DFT results

A Ga atom (bonded to 4 O; 3.62 Å from the defect) at an O vacancy holding one H (charge -1; as H on metal; the missing O was bonded to 2 In, 1 Ga and 1 Zn; nearest metals Zn at 1.8 Å, Ga at 1.9 Å, In at 2.0 Å, In at 2.6 Å and In at 3.8 Å) in low-density a-InGaZnO4 model with ρ = 5.24 g·cm⁻³ was studied in LAK on r2SCAN geometries (remark: such values missed their lab check; a learned potential made the glass; it may ionize in a larger cell; metals trap two of the electrons, and in HSE06 such forms are almost never as stable as charge +1), where its quadrupole coupling C_Q of ⁷¹Ga equals 32.4 MHz.